First-principles data

r2SCAN with HSE06 band edges gives Mg on Y's site in YAl7N8 (Cm) (remark: further charges may be stable; Its formation energy is below zero at every Fermi level, so either the crystal takes up this defect in bulk, or a competing phase that would limit it isn't listed) a (-/0) level relative to the valence band maximum of 0.89 eV and a (-/0) level's depth below the conduction band minimum of 3.64 eV.
r²SCAN gives HgGa₄P₄Se(0001) surface (#160) (a half layer of Hg termination above Se) an E_vac − E_F of 4.82 eV.
HSE predicts that Si-site P in orthorhombic SiSe₂ (#72) has a (0/+) level relative to the valence band maximum of 1.49 eV, a (0/+) level's depth below the conduction band minimum of 1.21 eV, a (-/0) level relative to the valence band maximum of 1.63 eV and a (-/0) level's depth below the conduction band minimum of 1.07 eV.
r2SCAN+rVV10 gives the (10-14) surface of As2Se2S (R-3m) (ending in As over Se) a mean in-plane tensile surface stress of 0.0 N/m.
r2SCAN with HSE06 band edges gives Si on C's site in Mg2C3 (Pnnm) (site 4g at 0.21 0.88 0, in the growth that favours it most) a defect formation energy at the valence band maximum (q = +2) of 2.80 eV, a defect formation energy at the valence band maximum (q = +1) of 2.25 eV and a defect formation energy at the valence band maximum (q = 0) of 2.85 eV.
r²SCAN predicts that CuAu-type In₀.₅Ga₀.₅P(112) surface (P termination above InGa) has a mean in-plane tensile surface stress of 0.5 N/m.
r2SCAN+U predicts that the (11-1) surface of TaVO4 (P21/c) (ending in O over TaVO2, from the bulk band edges) has an IP of 6.13 eV.
r2SCAN with HSE06 band edges gives Ba on K's site in K2TiO3 (Cmcm) (remark: further charges may be stable) an unpaired electron number in the q = +1 state of 0.00 and an unpaired electron number in the q = 0 state of 1.
r²SCAN gives dilute Ta-site Zr in CrB-type TaB (remark: with a chemical potential of -1.28 eV for the replaced atom) an enthalpy of solution from the pure element of -0.97 eV.
r2SCAN+U+rVV10 predicts that CoCl₂·H₂O(010) surface (#33) (H termination above O) has a filled surface-state position with respect to the VB maximum of 0.15 eV and a mean in-plane tensile surface stress of 0.1 N/m.
r²SCAN gives Al-site Mg neighboring Al-site Zn in sapphire (Al₂O₃) a lowest energy found at a separation of 3.85 Å relative to the nearest-neighbor pair (charge state -2) of -0.18 eV.
HSE gives Mo vacancy in In2MoO6 (P42/mnm) (remark: further charges may be stable) a (4-/0) level relative to the valence band maximum of 1.64 eV, a (4-/0) level's depth below the conduction band minimum of 0.68 eV, a (6-/4-) level relative to the valence band maximum of 1.77 eV and a (6-/4-) level's depth below the conduction band minimum of 0.54 eV.
HSE predicts that the (40-1) surface of BaTe2F10 (C2/c) (ending in F (out of 3 F) over TeF (out of TeF2), F (out of TeF2), 2 F (out of 3 F) and Ba, from the bulk band edges) has an IP of 8.21 eV.
r2SCAN with HSE06 band edges predicts that an As vacancy defect in Ca₂BiO₂(AsO₄) (#36) (remark: further charges may be stable) has a (3-/2-) level relative to the valence band maximum of 2.17 eV, a (3-/2-) level's depth below the conduction band minimum of 2.36 eV, a (5-/3-) level relative to the valence band maximum of 2.58 eV and a (5-/3-) level's depth below the conduction band minimum of 1.95 eV.
r²SCAN predicts that a (001) slab of NbSb₂ (niobium antimonide) (#12) (Sb termination above Nb) has a displacement of surface antimony atoms away from the middle of the slab of -0.37 Å.
RPA+ on HSE06's orbitals predicts that S migration by the interstitial mechanism in Ge (diamond-cubic, charge 0) (remark: The program warned of gap_may_close) has a three-dimensional diffusion barrier of 1.51 eV.
r²SCAN predicts that the (100) surface of Gd3Ir (Pnma) (ending in 2 Gd over Ir) has a site-projected magnetic moment of the outermost Gd atoms of 7.22 Bohr magnetons.
r²SCAN predicts that a dilute Pt impurity in C49 TiSi₂ (remark: it replaces Si) has a solution energy E_sol at solute saturation of 0.64 eV and a relaxation volume ΔV_rel of 2.8 Å³ per solute atom.
HSE gives Hf-site Al neighboring Hf-site Ca in m-HfO₂ (remark: the host may rearrange around Al_Hf–Ca_Hf(-1)) a (3-/-) level relative to the valence band maximum of 1.90 eV and a (3-/-) level's depth below the conduction band minimum of 3.78 eV.
r2SCAN+rVV10 with HSE06 band edges gives Al-site Si in BaGaAlTe₄ (barium gallium aluminum telluride) (#125) an emission FWHM at 300 K for hole capture in charge state 0 of 0.22 eV.
HSE gives the (100) surface of SrAgTeF (P4/nmm) (ending in SrAgTeF over SrAgTeF, from the bulk band edges) a conduction band minimum below the vacuum level of 2.12 eV.
r²SCAN predicts that intermetallic TbCu₄In(111) surface (#216) (3 Cu termination above In and, on the other side, Tb termination above Cu) has a surface energy γ̄ (mean of top and bottom surfaces) of 1.60 J/m2 and a mean direction-averaged surface stress (tensile positive) of 1.2 N/m.
r²SCAN gives a randomly substituted solid solution of Ca₂Ge₀.₂₅Si₀.₇₅O₄ (#62) a mixing energy of 1.2 meV per atom, a symmetric Margules parameter W of 0.047 eV per shared site, a crystallographic density D_x of 3.13 g/cm3 and a volume expansion relative to Vegard's rule of 0.0 %.
r²SCAN predicts that the (10-10) surface of Y3Ni2In3 (P-62m) (ending in In over Ni and, on the other side, ending in YIn over In) has a surface energy γ̄ (mean of top and bottom surfaces) of 1.22 J/m2 and a mean direction-averaged surface stress (tensile positive) of 1.1 N/m.
r²SCAN gives a (0001) slab of ScSnO₂ (scandium tin oxide) (#166) (a half layer of Sn termination above O) a displacement of surface tin atoms away from the middle of the slab of -0.51 Å.
r²SCAN gives a (110) slab of Co₃FeS₄ (cobalt iron sulfide) (#215) (a half layer of Co₂S₂ termination above CoFeS₂) a site-projected magnetic moment of the outermost Co atoms of 2.02 Bohr magnetons and a site-projected magnetic moment of the outermost Fe atoms of 2.97 Bohr magnetons.
r2SCAN with HSE06 band edges gives a native Ag interstitial in Ag₂Ti₄O₉ (silver titanium oxide) (#12) (at the chemical potentials of the host's decomposition phases) a defect formation energy at the valence band maximum (q = +3) of -0.05 eV, a defect formation energy at the valence band maximum (q = +1) of -0.97 eV and a defect formation energy at the valence band maximum (q = 0) of 2.08 eV.
r2SCAN with HSE06 band edges predicts that Ga-site Ni in Bi₂₅GaO₃₉ (bismuth gallium oxide) (#1) has an unpaired electron number in the q = +3 state of 0.00, an unpaired electron number in the q = +2 state of 5, an unpaired electron number in the q = 0 state of 3, an unpaired electron number in the q = -1 state of 2 and an unpaired electron number in the q = -3 state of 0.00.
HSE gives a (110) slab of LaCu₇O₁₂ (lanthanum copper oxide) (#204) (2 O termination above Cu₄O₂, from the bulk band edges) an IP of 7.52 eV.
r²SCAN gives a (0001) slab of CaScIrO₆ (calcium scandium iridium oxide) (#163) (Ca termination above 3 O) an E_vac − E_F of 5.71 eV.
r²SCAN predicts that a (110) slab of Mg₂ZnN₂ (magnesium zinc nitride) (#139) (Mg₂ZnN₂ termination above Mg₂ZnN₂) has a mean in-plane tensile surface stress of 2.6 N/m.
r2SCAN+U gives a (001) slab of Ba₂CrO₄ (barium chromium oxide) (#62) (Ba termination above 2 O, from the bulk band edges) an IP of 2.34 eV.